DFT results

crystal, case, theory, remark, result
"β-Si₃N₄(0001) (6.0 NH₂/nm², 6.0 NH/nm²)", "surface N atom (bonded to 2 H and Si, and to Ta of the adsorbate; donating 2 H bonds to N; level with the adsorbate-free surface's top heavy atom) beside intact adsorbed TaF5, at a coverage of 0.67/nm²", PBEsol ΔSCF on r²SCAN+rVV10 geometries, "its lab check passed, but had no case like this", "N 1s BE (vs. E_vac of the adsorbate-free surface, one-point calibration to experiment) 402.87 eV; EB(N 1s) − EB(substrate N 1s) 2.32 eV"
α-SiO₂(0001) (quartz) with 9.7 geminal Si–OH groups per nm², "N atom (in C12H31N4W; bonded to C and W; N-C 1.43 Å, N-W 1.76 Å) of reacted W(NtBu)2(NMe2)2 (turned into C12H31N4W (with H from the slab, on O)), at a coverage of 0.70/nm²", HSE06 ΔSCF on r²SCAN+rVV10 geometries, "its lab check passed, but had no case like this; other products may be lower", "N 1s BE (vs. E_vac of the adsorbate-free surface, one-point calibration to experiment) 402.15 eV"